According to MACE-MPA-0 (machine-learned potential), ZnRh2Pt (I4/mmm) has an enthalpy of formation of -0.20 eV per atom.